First-principles data

transition state 2 for aqueous-phase rupture of the Si–O bond by H3PO4 plus H3O⁺ in a Si(OSiH3)2F-OSiH3 cluster representing SiO2, 3 further explicit waters, etchant at 1 mol/L, its parts already together, associative path; at this point: H transfer by ωB97M-V/SMD//B3LYP-D4 => Wiberg bond order between the central Si and the leaving O 0.43, net atomic charge of the silicon centre from intrinsic atomic orbitals 1.93 e, IAO atomic charge on the departing O atom -0.88 e
clean (100) surface of copper, recoil ejection of Cu from the surface, kick along the outward normal to the Cu atom, which has 8 Cu-Cu bonds to the surface and is outermost, 1.01 nm² cell at 0 K by r2SCAN molecular dynamics (remark: this method missed its lab check on differences between elements' cohesive energies; may be off, as the trajectory didn't conserve energy well) => recoil energy threshold 5.05 eV, threshold recoil energy / frozen-atom removal energy 1.11
substrate-free HfO2 film 6 cation layers thick, cut parallel to the (100) plane of the non-polar Pbcn crystal, indices based on a 4.9 × 5.7 × 5.2 Å unit cell, -1.5% in-plane biaxial strain, no adsorbates by r2SCAN+rVV10 (remark: the same calculation in HSE06 missed its lab check; the k-mesh can miss a band edge) => IP (bulk VBM, average of both sides) 8.01 eV
gas-phase reaction MoOF4 + HOSiH2OSiH2OH → Mo(OSiH2OSiH2OH)(OH)F4, path: proton relay through the neighboring OH; second reactant: a molecular model of a pair of neighbouring silanols; surface modeled: silica by transition-state theory with Eckart tunneling on ωB97M-V//ωB97X-D3(BJ) (remark: not checked against measurements; the direct proton transfer may be lower) => log10 of the reaction efficiency k/k_coll at 100 °C in the high-pressure limit -14.8, log10 of the reaction efficiency k/k_coll at 200 °C in the high-pressure limit -13.2, log10 of the reaction efficiency k/k_coll at 300 °C in the high-pressure limit -12.2, log10 of the reaction efficiency k/k_coll at 400 °C in the high-pressure limit -11.4
Si-rich antiphase boundary on (1 1 1) with displacement vector 1/2[1 0 0] in fluorite NiSi2 by LAK + Landauer transport (remark: the same calculation in r2SCAN missed its lab check on pure metals' clean boundaries) => ASR (area-specific resistance) 1.09 fΩ m², mean probability of electron backscattering at the interface 37.4 %, specific Landauer conductance (per unit area) 0.3448 ×10¹⁵ S/m²
amorphous In-Zn oxide (In:Zn = 1:1), O atom (bonded to 3 In and 1 Zn; 3.58 Å from the defect) at interstitial H (charge -1; as a hydroxyl; nearest metals In at 2.6 Å, In at 2.6 Å, Zn at 2.7 Å, In at 2.7 Å and In at 2.9 Å) by LAK on r2SCAN geometries (remark: such values missed their lab check; a learned potential made the glass; it may ionize in a larger cell; metals trap two of the electrons, and in HSE06 such forms are almost never as stable as charge +1) => ¹⁷O quadrupole coupling C_Q (eQV_zz/h) -1.18 MHz
a-InGaZnO4 cooled at a rate of 270 × 10¹² K/s, Zn atom (bonded to 4 O; 3.39 Å from the defect) at an O vacancy (charge +2; the missing O was bonded to 1 In, 1 Ga and 1 Zn; nearest metals Zn at 2.0 Å, In at 2.3 Å, Ga at 2.5 Å, Zn at 3.1 Å and In at 3.3 Å) by DFT-r2SCAN (remark: such values missed their lab check; a learned potential made the glass; the sign means little, as η is near 1) => ⁶⁷Zn NQCC (C_Q) -33.8 MHz, EFG tensor asymmetry 0.98
rhodium monosilicide [Pnma, orthorhombic], vacancy on the rhodium sublattice by DFT-r2SCAN => ΔV_rel, 96-site supercell -4.2 Å3
zirconium(IV) silicate [I4_1/amd, tetragonal], substitutional gold impurity at the silicon site by DFT-r2SCAN => r_min(Au–O), charge state q = +1 1.88 Å, Au off-site displacement, q = +1 0.05 Å, r_min(Au–O), charge state q = 0 1.93 Å, Au off-site displacement, q = 0 0.01 Å, r_min(Au–O), charge state q = -1 1.96 Å, Au off-site displacement, q = -1 0.02 Å
Si3N4(0001) (β phase, NH2: 6.0 nm⁻², NH: 6.0 nm⁻²), N atom (in C2H7GaN; bonded to 2 H and Ga; accepting 2 H bonds from N, donating an H bond to N) of the adsorbed product of the step N-GaEt2* + NH3 → N-GaEt(NH2)* + C2H6 (earlier: GaEt3 binds at N-H and loses Et as C2H6), adsorbed at a surface density of 0.67 × 10¹⁴ per cm² by r2SCAN ΔSCF on r2SCAN+rVV10 geometries (remark: its lab check passed, but had no case like this; the product may have lower forms) => binding energy Eb of the nitrogen 1s level with respect to the vacuum level of the surface without adsorbates (calibrated to one measured line) 401.22 eV, ΔEB(N 1s) relative to the substrate line 0.80 eV, initial-state N 1s chemical shift referenced to the substrate signal 0.22 eV, final-state component of the N 1s CLS (referenced to the substrate line) 0.58 eV
antipolar orthorhombic (Pbca) ZrO2 co-doped with 3.12 cat.% Al and 3.12 cat.% Ta, stress-free, Zr30AlTaO64 SQS supercell, one configuration by r2SCAN+rVV10 => effective CN of Al 5.4, average bond length lav of Al 1.976 Å, effective CN of Zr 6.8, average bond length lav of Zr 2.147 Å, effective CN of Ta 6.7, average bond length lav of Ta 2.048 Å
(001) SnF4 surface, reaction Sn* + 4 F* + 4 Hacac(g) → Sn vacancy + Sn(acac)4(g) + 4 HF(g) at a top Sn atom (originally bonded to 6 F), 1.65 nm^2 surface supercell by r2SCAN+rVV10 (remark: this method missed its lab check on which materials etch) => energy change of the overall reaction per etched atom 4.79 eV
gas-phase silylation reaction ZrCl4 + Si2H6 → Zr(SiH3)Cl3 + SiH3Cl by CCSD(T)//ωB97X-D3(BJ) (remark: not checked against measurements) => ΔrH(298 K) 111.3 kJ mol⁻¹
the aqueous equilibrium [In(H2O)6]³⁺ + NO3⁻ ⇌ [In(NO3)(H2O)5]²⁺ + H2O, ligand, in any protonation state: nitrate by r2SCAN-D4/SMD//B3LYP-D4 with no outer waters (remark: the same calculation in ωB97M-V/SMD missed its lab check; the method's mean absolute error on like measurements is 8.8 log units) => log stability constant (log₁₀ K) at 25 °C 3.5
Ta adatom on a free-standing 1H-MoS2 monolayer containing a single top-layer S vacancy, deposited from above, final relaxed position by r2SCAN+rVV10 => net atomic charge of Ta from Bader analysis 0.97 e, Hirshfeld-partitioned spin magnetization on Ta 0.77 μ_B, total spin moment of the cell 1 μ_B, shortest Ta-Mo distance 2.58 Å, shortest Ta-S distance 2.63 Å
aqueous conversion of [Pb(C2H2N3)(H2O)3]⁺ (distorted seesaw, singlet, ligand bound by 1 ring N) to [Pb(C2H3N3)(OH)(H2O)]⁺ (trigonal pyramidal, singlet, ligand bound by 1 ring N, protonated at ring N), balanced by liquid water; ligand, in any protonation state: 1,2,4-triazole by ωB97M-V/SMD//B3LYP-D4 with no outer waters (remark: not checked against measurements) => standard Gibbs free energy change at 25 °C 6.9 kJ mol⁻¹